[a mean-field microkinetic model on r2SCAN+rVV10//rev-vdW-DF2 (worse than guessing on published processes)] Ir deposited on Ir(211) by thermal ALD with alternating Ir(MeCp)(CHD) and H2O pulses, doses: 10 Pa for 2 s then 100 Pa for 10 s, with 5 s purges, chd: 1,3-cyclohexadiene (remark: this model missed its lab check; every site acts as a step edge in the model; the precursor already loosens a ligand as it lands; the model has no sink for the precursor's carbon, so any that stays limits growth; no growth of Ir, with solid C favoured; that may be false, as this functional puts deposition too far uphill; not yet steady): net Ir gain per ALD cycle at a substrate temperature of 200 °C = 0.095 atoms/nm²